Relaxed structures from a DFT study of these cases:
- an inhibitor layer of iodoethane (bound by EtI → C2H5* + I*) on bare Mo(110)
- a full inhibitor layer of iodoethane (bound by EtI → C2H5* + I*) on bare Mo(110)

They can include metastable forms and reference structures, such as a clean host or a free molecule. Learned potentials proposed many of the starting structures, and made any amorphous part.

A slab (C6H15I3Mo88), relaxed in r2SCAN+rVV10 with the first 44 atoms held:
112
Lattice="12.9631 0 0 -6.1003 11.8623 0 0 0 22.5" pbc="T T F"
Mo 6.482 0 6
Mo 9.15 0.539 6
Mo 11.819 1.078 6
Mo 1.525 1.618 6
Mo 4.194 2.157 6
Mo 6.863 2.696 6
Mo 9.532 3.235 6
Mo -0.762 3.774 6
Mo 1.906 4.314 6
Mo 4.575 4.853 6
Mo 7.244 5.392 6
Mo -3.05 5.931 6
Mo -0.381 6.47 6
Mo 2.288 7.01 6
Mo 4.957 7.549 6
Mo 7.625 8.088 6
Mo -2.669 8.627 6
Mo 0 9.166 6
Mo 2.669 9.706 6
Mo 5.338 10.245 6
Mo -4.957 10.784 6
Mo -2.288 11.323 6
Mo 0 0 8.223
Mo 2.669 0.539 8.223
Mo 5.338 1.078 8.223
Mo 8.007 1.618 8.223
Mo 10.676 2.157 8.223
Mo 0.381 2.696 8.223
Mo 3.05 3.235 8.223
Mo 5.719 3.774 8.223
Mo 8.388 4.314 8.223
Mo -1.906 4.853 8.223
Mo 0.763 5.392 8.223
Mo 3.431 5.931 8.223
Mo 6.1 6.47 8.223
Mo 8.769 7.01 8.223
Mo -1.525 7.549 8.223
Mo 1.144 8.088 8.223
Mo 3.813 8.627 8.223
Mo 6.482 9.166 8.223
Mo -3.813 9.706 8.223
Mo -1.144 10.245 8.223
Mo 1.525 10.784 8.223
Mo 4.194 11.323 8.223
Mo 4.201 2.17 10.436
Mo 9.918 5.918 10.45
Mo -0.382 6.488 10.441
Mo -4.95 10.782 10.437
Mo 9.161 0.526 10.452
Mo 11.813 1.083 10.452
Mo 1.531 1.618 10.467
Mo 6.863 2.697 10.462
Mo 9.518 3.239 10.451
Mo -0.761 3.785 10.46
Mo 1.913 4.321 10.467
Mo 4.58 4.85 10.456
Mo 7.251 5.396 10.49
Mo 2.278 7.005 10.467
Mo 4.964 7.55 10.476
Mo 7.619 8.081 10.456
Mo -2.662 8.624 10.454
Mo -0.013 9.172 10.451
Mo 2.683 9.699 10.457
Mo 5.336 10.26 10.458
Mo -2.294 11.328 10.458
Mo 0.381 11.856 10.46
Mo 2.636 0.541 12.584
Mo 5.302 1.024 12.592
Mo 7.986 1.649 12.586
Mo 10.732 2.135 12.603
Mo 0.382 2.694 12.599
Mo 3.097 3.282 12.638
Mo 5.738 3.735 12.617
Mo -1.901 4.848 12.562
Mo 0.753 5.365 12.635
Mo 3.432 5.963 12.598
Mo 8.77 7.06 12.608
Mo -1.55 7.544 12.599
Mo 1.115 8.046 12.592
Mo 3.838 8.662 12.596
Mo 6.529 9.16 12.603
Mo -3.783 9.774 12.581
Mo -1.197 10.19 12.645
Mo 1.493 10.853 12.583
Mo 6.86 11.856 12.631
Mo 8.416 4.272 12.687
Mo 6.127 6.487 12.69
Mo 4.191 11.338 12.692
C 11.314 0.549 14.399
C 7.451 3.163 14.408
C 7.152 7.602 14.375
H 6.961 8.685 14.635
H 3.638 10.802 14.596
H 12.39 0.389 14.688
H 11.131 1.622 14.679
H 7.599 2.082 14.662
H 6.389 3.354 14.716
H 8.923 4.833 14.7
H 5.63 5.961 14.658
H 8.23 7.462 14.67
I 2.654 7.607 14.949
I 1.435 3.715 14.975
I -0.101 11.346 14.967
C 6.256 6.725 15.232
C 4.317 11.495 15.212
C 8.415 3.984 15.256
H 9.236 3.371 15.628
H 9.699 0.183 15.82
H 5.509 7.31 15.767
H 4.886 10.794 15.824
H 6.82 6.113 15.933
H 7.925 4.482 16.094
